monoclinic LiAuI4 in P21/c, no. 14 / HSE06 hybrid DFT / calculated bandgap energy: 1.33 eV
hexagonal Zr6CoTl2 in P-62m, no. 189 / r2SCAN meta-GGA / average volume per atom: 21.7 A^3/atom
trigonal HfTeSe in P3m1, no. 156 / r2SCAN meta-GGA / average volume per atom: 29.5 A^3/atom
monoclinic TiTeCl2 in C2/m, no. 12 / r²SCAN+U+rVV10 / density ρ: 3.60 g/cm^3 / energy relative to competing phases: 66 meV per atom
rhombohedral Ti3TaNb3Mo in R3m, no. 160 / r²SCAN+rVV10 / average volume per atom: 17.1 A^3/atom
orthorhombic Li7AsTe2 in Cmcm, no. 63 / r²SCAN+rVV10 / net magnetic moment μ: 0.00 μB per atom
KNiMnS2 in P4/nmm / r2SCAN meta-GGA / density ρ: 3.67 g/cm^3 / energy relative to competing phases: 153 meV per atom / atomization energy per atom: 3.82 eV/atom / DOS at the Fermi level: 0.55 per eV per atom
cubic KTlU2O6 in Fm-3m, no. 225 / r2SCAN meta-GGA / formation energy: -2.98 eV/atom
monoclinic MgMoO3(SeO3) in P21, no. 4 / r²SCAN+U / density ρ: 3.78 g/cm^3 / energy relative to competing phases: 82 meV per atom
orthorhombic NaLiTe in Pnma, no. 62 / r2SCAN meta-GGA / ε∞ (r2SCAN): 4.78
monoclinic K2Mn3S4 in P2/c, no. 13 / r2SCAN meta-GGA / density ρ: 2.92 g/cm^3 / energy relative to competing phases: -45 meV per atom / atomization energy per atom: 3.88 eV/atom; vs experimental value: K2Mn3S4 (orthorhombic): density 2.83 g/cm³ (single crystal, X-ray)
Hg3MnS2F6 in P-3m1 / r²SCAN+rVV10 fit to orders / spin-wave bandwidth (total-energy mapping method): 1 meV / Weiss temperature θ from a fit to spin-configuration energies: -1 K / magnon velocity vm by energy-mapping analysis: 0.3 km s⁻¹
triclinic Ba2Ni3F12 in P-1, no. 2, gap: HSE06, wavelength: 589, thickness: 500 / r²SCAN+U / calculated Kane energy EP of the lowest direct interband transition: 0.00 eV
Lu2BeTiO6 in Pc / r²SCANh / calculated minimum direct energy gap: 4.80 eV / density ρ: 8.09 g/cm^3
Cs2NaVO4 in P21/m / DFT (PBE) / formation energy: -2.19 eV/atom
perovskite TlNiO3 / r²SCAN+U / maximum local moment m_max: 1.55 μ_B / μ0M: 0.22 T / E(lowest non-FM order) − E(FM): 18 meV per magnetic atom